Task: estimate the r2SCAN result for VNiSi(010) surface (space group Pnma, #62) (t<sub>film</sub> = 5.3 Å) (remark: doubtful).
Answer: net moment 0.47 μB per atom

Q: What does r2SCAN give for FeCuSbAsO<sub>6</sub> (space group R3, #146)?
A: The net moment is 0.30 μB per atom.

Task: estimate the HISS result for In<sub>2</sub>MnZr<sub>2</sub>S<sub>6</sub>(010) surface (space group C2/m, #12) (t<sub>film</sub> = 16.3 Å) (remark: not the ground state).
Answer: net moment 0.45 μB per atom

Task: estimate the r2SCAN result for Fe5Al3 (space group Cmmm) (remark: doubtful: it relaxed to a cell whose proportions differ from the given one's by over 8%).
Answer: net moment 1.52 μB per atom

Q: What does vdW-DF-C09 give for LiFe<sub>3</sub>C (space group Pm-3m, #221)?
A: The net moment is 1.00 μB per atom.

Q: What does HSE06 give for CuZrF<sub>6</sub>(001) surface (space group C2/m, #12) (t<sub>film</sub> = 4.1 Å) (remark: doubtful)?
A: The net moment is 0.12 μB per atom.

Task: estimate the PBEsol result for epsilon-Fe<sub>3</sub>Ge(10-11) surface (t<sub>film</sub> = 12.0 Å).
Answer: net moment 1.59 μB per atom

Q: What does r2SCAN give for MnCoO<sub>4</sub> (space group Imma, #74)?
A: The net moment is 0.67 μB per atom.

Q: What does BEEF-vdW give for InNiO<sub>3</sub>(001) surface (space group Pnma, #62) (t<sub>film</sub> = 10.2 Å)?
A: The net moment is 0.19 μB per atom.

Task: estimate the r2SCAN result for Eu<sub>2</sub>H<sub>3</sub>Br(11-20) surface (space group P-3m1, #164) (t<sub>film</sub> = 7.9 Å).
Answer: net moment 2.33 μB per atom

Q: What does PBEsol give for Fe<sub>5</sub>Sn(10-10) surface (space group P-3m1, #164) (t<sub>film</sub> = 10.6 Å)?
A: The net moment is 1.97 μB per atom.

Task: estimate the r2SCAN result for PdPt2Ni5 (space group Cmmm).
Answer: net moment 0.65 μB per atom

Q: What does LDA give for a (100)-oriented film of WRh<sub>2</sub>Co (thickness ≈ 8 Å, indexed as {0001} in the underlying hexagonal cell)?
A: The net moment is 0.19 μB per atom.

Task: estimate the HSE06 result for triclinic CuWO<sub>4</sub> (remark: not the ground state).
Answer: net moment 0.17 μB per atom

Task: estimate the LDA result for FePd<sub>2</sub>Cu (space group P4/mmm, #123).
Answer: net moment 0.86 μB per atom

Q: What does PBEsol give for IrCoGe<sub>2</sub> (space group Fm-3m, #225)?
A: The net moment is 0.37 μB per atom.

Q: What does v2-sregTM give for Fe<sub>3</sub>Ga (space group Cmcm, #63)?
A: The net moment is 1.66 μB per atom.

Task: estimate the PBEsol result for UIrSi<sub>3</sub>(100) surface (space group I4mm, #107) (t<sub>film</sub> = 4.1 Å).
Answer: net moment 0.39 μB per atom

Q: What does r2SCAN give for U<sub>2</sub>N<sub>2</sub>Te(101) surface (space group I4/mmm, #139) (t<sub>film</sub> = 3.7 Å)?
A: The net moment is 0.80 μB per atom.

Task: estimate the HSE06 result for Ba<sub>2</sub>FeBiO<sub>6</sub>(110) surface (space group Fm-3m, #225) (t<sub>film</sub> = 8.7 Å) (remark: not the ground state).
Answer: net moment 0.37 μB per atom

Task: estimate the r2SCAN result for BaNiF<sub>4</sub>(010) surface (space group Cmc2<sub>1</sub>, #36) (t<sub>film</sub> = 7.2 Å).
Answer: net moment 0.33 μB per atom

Task: estimate the PBEsol result for MnAlSi(010) surface (space group Pnma, #62) (t<sub>film</sub> = 7.6 Å) (remark: doubtful).
Answer: net moment 0.36 μB per atom

Task: estimate the r2SCAN result for CrRu<sub>2</sub>(001) surface (space group C2/m, #12) (t<sub>film</sub> = 18.1 Å) (remark: doubtful: the run may have ended in a false, metastable or unconverged electronic or spin state).
Answer: net moment 0.30 μB per atom

Q: What does PBEsol give for W<sub>2</sub>MoVO<sub>8</sub>(100) surface (space group Cmm2, #35) (t<sub>film</sub> = 10.2 Å)?
A: The net moment is 0.08 μB per atom.

Task: estimate the r2SCAN result for the (11-20) surface of CoNi4Cu3 (space group P3m1) (6.2 Å film).
Answer: net moment 0.58 μB per atom

Task: estimate the HISS result for a (110)-oriented film of Mg<sub>2</sub>Sc<sub>2</sub>MnS<sub>6</sub> (approximately 10 Å thick, indexed in the ordered unit cell, with Se on the outermost S sites).
Answer: net moment 0.45 μB per atom

Q: What does PBEsol give for MgNi<sub>3</sub>(10-10) surface (space group P6<sub>3</sub>/mmc, #194) (t<sub>film</sub> = 8.9 Å)?
A: The net moment is 0.29 μB per atom.

Task: estimate the r2SCAN result for Mn<sub>2</sub>FeNiGe<sub>2</sub> (space group Amm2, #38).
Answer: net moment 1.45 μB per atom

Task: estimate the PBEsol result for Ca<sub>4</sub>RuO<sub>6</sub> (space group R-3c, #167).
Answer: net moment 0.18 μB per atom

Task: estimate the HSE06 result for a (100)-oriented film of TiNb<sub>2</sub>Ga<sub>2</sub> (approximately 14 Å thick, indexed in the ordered unit cell, with Al on the outermost Ga sites).
Answer: net moment 0.21 μB per atom

Q: What does HISS give for a (010)-oriented film of HfCo<sub>6</sub>Zn<sub>5</sub> (~12 Å slab cut parallel to {110} of the cubic parent structure, with In occupying the outermost Zn sites) (remark: doubtful)?
A: The net moment is 0.82 μB per atom.

Q: What does PBEsol give for TiAu<sub>2</sub>Ga (space group P4/mmm, #123)?
A: The net moment is 0.18 μB per atom.